Relaxed structures from a DFT study of MoS2 (P63/mmc); 2H polytype, in tension along [0001]

They can include metastable forms, forms that only their symmetry keeps from distorting, and reference structures, such as a clean host or a free molecule. Many lattices were held, and may come from another functional.

The crystal (MoS2), relaxed in r2SCAN+rVV10 with its tensile strain held at 1% and its other strains free:
{"group": "P6_3/mmc", "cell": {"a": 3.173, "c": 12.55}, "sites": [["Mo", "2c", "1/3", "2/3", 0.25], ["S", "4f", "1/3", "2/3", 0.626]]}

The crystal (MoS2), relaxed in r2SCAN+rVV10 with its tensile strain held at 2.5% and its other strains free:
{"group": "P6_3/mmc", "cell": {"a": 3.172, "c": 12.737}, "sites": [["Mo", "2c", "1/3", "2/3", 0.25], ["S", "4f", "1/3", "2/3", 0.6277]]}

The crystal (MoS2), relaxed in r2SCAN+rVV10 with its tensile strain held at 5% and its other strains free:
{"group": "P6_3/mmc", "cell": {"a": 3.17, "c": 13.047}, "sites": [["Mo", "2c", "1/3", "2/3", 0.25], ["S", "4f", "1/3", "2/3", 0.6305]]}

The crystal (MoS2), relaxed in r2SCAN+rVV10 with its tensile strain held at 7.5% and its other strains free:
{"group": "P6_3/mmc", "cell": {"a": 3.17, "c": 13.358}, "sites": [["Mo", "2c", "1/3", "2/3", 0.25], ["S", "4f", "1/3", "2/3", 0.6332]]}

The crystal (MoS2), relaxed in r2SCAN+rVV10 with its tensile strain held at 10% and its other strains free:
{"group": "P6_3/mmc", "cell": {"a": 3.17, "c": 13.669}, "sites": [["Mo", "2c", "1/3", "2/3", 0.25], ["S", "4f", "1/3", "2/3", 0.6358]]}

The crystal (MoS2), relaxed in r2SCAN+rVV10 with its tensile strain held at 15% and its other strains free:
{"group": "P6_3/mmc", "cell": {"a": 3.17, "c": 14.29}, "sites": [["Mo", "2c", "1/3", "2/3", 0.25], ["S", "4f", "1/3", "2/3", 0.6408]]}

The crystal (MoS2), relaxed in r2SCAN+rVV10 with its tensile strain held at 8.75% and its other strains free:
{"group": "P6_3/mmc", "cell": {"a": 3.17, "c": 13.513}, "sites": [["Mo", "2c", "1/3", "2/3", 0.25], ["S", "4f", "1/3", "2/3", 0.6345]]}

The crystal (MoS2), relaxed in r2SCAN+rVV10 with its tensile strain held at 13.75% and its other strains free:
{"group": "P6_3/mmc", "cell": {"a": 3.17, "c": 14.135}, "sites": [["Mo", "2c", "1/3", "2/3", 0.25], ["S", "4f", "1/3", "2/3", 0.6396]]}

The crystal (MoS2), relaxed in r2SCAN+rVV10 with its tensile strain held at 13.13% and its other strains free:
{"group": "P6_3/mmc", "cell": {"a": 3.169, "c": 14.057}, "sites": [["Mo", "2c", "1/3", "2/3", 0.25], ["S", "4f", "1/3", "2/3", 0.639]]}

The crystal (MoS2), relaxed in r2SCAN+rVV10 with its tensile strain held at 11.91% and its other strains free:
{"group": "P6_3/mmc", "cell": {"a": 3.169, "c": 13.906}, "sites": [["Mo", "2c", "1/3", "2/3", 0.25], ["S", "4f", "1/3", "2/3", 0.6378]]}

The crystal (MoS2), relaxed in r2SCAN+rVV10 with its tensile strain held at 12.5% and its other strains free:
{"group": "P6_3/mmc", "cell": {"a": 3.169, "c": 13.979}, "sites": [["Mo", "2c", "1/3", "2/3", 0.25], ["S", "4f", "1/3", "2/3", 0.6384]]}

The crystal (MoS2), relaxed in r2SCAN+rVV10 with its tensile strain held at 11.31% and its other strains free:
{"group": "P6_3/mmc", "cell": {"a": 3.169, "c": 13.831}, "sites": [["Mo", "2c", "1/3", "2/3", 0.25], ["S", "4f", "1/3", "2/3", 0.6372]]}

The crystal (MoS2), relaxed in rev-vdW-DF2 with its tensile strain held at 1% and its other strains free:
{"group": "P6_3/mmc", "cell": {"a": 3.168, "c": 12.485}, "sites": [["Mo", "2c", "1/3", "2/3", 0.25], ["S", "4f", "1/3", "2/3", 0.6242]]}

The crystal (MoS2), relaxed in rev-vdW-DF2 with its tensile strain held at 2.5% and its other strains free:
{"group": "P6_3/mmc", "cell": {"a": 3.166, "c": 12.671}, "sites": [["Mo", "2c", "1/3", "2/3", 0.25], ["S", "4f", "1/3", "2/3", 0.6259]]}

The crystal (MoS2), relaxed in rev-vdW-DF2 with its tensile strain held at 5% and its other strains free:
{"group": "P6_3/mmc", "cell": {"a": 3.165, "c": 12.98}, "sites": [["Mo", "2c", "1/3", "2/3", 0.25], ["S", "4f", "1/3", "2/3", 0.6288]]}

The crystal (MoS2), relaxed in rev-vdW-DF2 with its tensile strain held at 7.5% and its other strains free:
{"group": "P6_3/mmc", "cell": {"a": 3.164, "c": 13.289}, "sites": [["Mo", "2c", "1/3", "2/3", 0.25], ["S", "4f", "1/3", "2/3", 0.6315]]}

The crystal (MoS2), relaxed in rev-vdW-DF2 with its tensile strain held at 8.75% and its other strains free:
{"group": "P6_3/mmc", "cell": {"a": 3.164, "c": 13.443}, "sites": [["Mo", "2c", "1/3", "2/3", 0.25], ["S", "4f", "1/3", "2/3", 0.6329]]}

The crystal (MoS2), relaxed in rev-vdW-DF2 with its tensile strain held at 12.5% and its other strains free:
{"group": "P6_3/mmc", "cell": {"a": 3.164, "c": 13.907}, "sites": [["Mo", "2c", "1/3", "2/3", 0.25], ["S", "4f", "1/3", "2/3", 0.6368]]}

The crystal (MoS2), relaxed in rev-vdW-DF2 with its tensile strain held at 15% and its other strains free:
{"group": "P6_3/mmc", "cell": {"a": 3.164, "c": 14.216}, "sites": [["Mo", "2c", "1/3", "2/3", 0.25], ["S", "4f", "1/3", "2/3", 0.6393]]}

The crystal (MoS2), relaxed in rev-vdW-DF2 with its tensile strain held at 10% and its other strains free:
{"group": "P6_3/mmc", "cell": {"a": 3.164, "c": 13.598}, "sites": [["Mo", "2c", "1/3", "2/3", 0.25], ["S", "4f", "1/3", "2/3", 0.6342]]}
